| formula | system | theory | Hirshfeld charge on Se [e] | Hirshfeld charge on Cl [e] | integrated spin density on the Se atom (Hirshfeld partitioning) | integrated spin density on the Cl atom (Hirshfeld partitioning) |
|---|---|---|---|---|---|---|
| gaseous SeCl(NHtBu)⁻ | doublet, in loosely held pieces, anion of: (tert-butylamido)chloroselenium | ωB97X-D3(BJ) | -0.15 | -0.71 | 0.61 | 0.00 |